First-principles data

Q: What does PBE0-D3(BJ) give for gaseous BiH2(OEt)?
A: The Bi-H distance (centre to ligand) is 1.802 Å, the Bi-O distance (centre to ligand) is 2.063 Å, the intrinsic atomic orbital charge on the central Bi is 0.73 e and the Bader charge on the central Bi is 1.20 e.

Task: estimate the PBE0-D3(BJ) result for gaseous BiH2Br.
Answer: Bi-H distance (centre to ligand) 1.790 Å, Bi-Br distance (centre to ligand) 2.599 Å, intrinsic atomic orbital charge on the central Bi 0.55 e and Bader charge on the central Bi 1.03 e

Q: What does PBE0-D3(BJ) give for gaseous BiH2(OSiMe3)?
A: The Bi-H distance (centre to ligand) is 1.800 Å, the Bi-O distance (centre to ligand) is 2.057 Å, the intrinsic atomic orbital charge on the central Bi is 0.76 e and the Bader charge on the central Bi is 1.23 e.

Task: estimate the PBE0-D3(BJ) result for gaseous BiH2(SMe).
Answer: Bi-H distance (centre to ligand) 1.795 Å, Bi-S distance (centre to ligand) 2.504 Å, intrinsic atomic orbital charge on the central Bi 0.46 e and Bader charge on the central Bi 0.94 e